When SnZnCu2TeSe3(100) (Cm) is calculated with r2SCAN meta-GGA, the surface energy σ is 0.39 J/m^2. When MgGeF6 (R-3) is calculated with HSE06 hybrid DFT, the calculated band gap is 8.82 eV. We ran r²SCAN+rVV10, against HSE06's band edges on C_Se in 2H-WSe2 (P6_3/mmc) and found that its acceptor ionisation energy (E_A − E_V) is 0.80 eV and its trap depth of the deepest defect level, relative to the nearest band edge is 0.71 eV. When GaCdAgTe3(510) (C222_1) is calculated with r²SCAN+rVV10 (remark: perhaps lowered by a distortion), the surface energy σ is 0.42 J/m^2. We ran r2SCAN meta-GGA on Lu7Bi8HfO32 (I4) and found that its cell volume per atom is 12.5 Å³ per atom. When BeGeN2(010) (Pna2_1) is calculated with r²SCAN+rVV10, the electron affinity at the semilocal level is 2.31 eV and the ionisation potential from a semi-local functional is 6.45 eV. We ran r²SCAN+rVV10 on ordered CuInTe1.5S0.5(110) (C2) and found that its electron affinity at the semilocal level is 4.33 eV and its ionisation potential from a semi-local functional is 4.91 eV. We ran r2SCAN meta-GGA on A15 Nb3Te(110) and found that its surface energy σ is 1.59 J/m^2. When Ag3SbS4 (Pmn21) is calculated with r2SCAN meta-GGA, the calculated band gap is 0.52 eV. When Al4MgLa (F-43m) is calculated with r2SCAN meta-GGA, the calculated band gap is 0.00 eV. When the (201) surface of Lu12Sb3PO28 (C2/m) is calculated with r2SCAN meta-GGA, the surface energy σ is 1.12 J/m^2. When the (331) surface of Heusler Au2ZrIn (Fm-3m) is calculated with r²SCAN+rVV10, the work function is 4.59 eV.